| formula | space group | case | theory | remark | result |
|---|---|---|---|---|---|
| otherwise H-covered Si(001)-2×1 | - | band of the bend of GeH bonded to Ge and two Si (4 modes per cell) at the reacting site after the step Cl* + H* → HCl(g) (with one atom from each of two neighbouring top atoms that aren't dimerised (GeH-Cl and GeH-H); each site atom also has an outer H), 2.4 nm² cell | rev-vdW-DF2 | the product may have lower forms | harmonic vibrational frequency (intensity-weighted average) 541 cm⁻¹ |
| α-quartz silica | #154 | boron atom occupying a silicon lattice site adjacent to interstitial copper, charge +1, C1 symmetry, local vibrational mode: the highest of 3 | RPBE at r2SCAN's lattice | its lab check passed, but had no case like this; may lie within the host's longitudinal optical band | harmonic frequency 1224 cm⁻¹ |